DFT results

When NiPdGe (space group P4/nmm) is calculated with GGA-PBE, the average volume per atom is 13.9 Å3/atom.
We ran GGA-PBEsol on YBi3Se4 (space group Pm-3m) and found that its average volume per atom is 27.2 Å3/atom.
When ordered In1.5Ga0.5O3 (space group R3) is calculated with PBEsol+D3(BJ), the average volume per atom is 11.9 Å3/atom.
When tin disulfide (SnS2) (space group I-42d) is calculated with GGA-PBE, the average volume per atom is 30.7 Å3/atom.